First-principles data

PBEsol on HSE06 geometries gives Ba_Hf–F_i in monoclinic HfO2 [P21/c, monoclinic] (charge 0, spin 1/2, about C1 symmetry, nucleus: Hf with 7 O at 2.05 to 2.26 Å, 2.23 Å from the atom with the most spin) (remark: a lower, rearranged state exists; the isotropic part lacks core polarization) a ¹⁷⁷Hf isotropic hyperfine parameter a_iso of -9.64 MHz and a ¹⁷⁷Hf dipolar HFC A_dip (A∥ = A_iso + 2A_dip) of -0.35 MHz.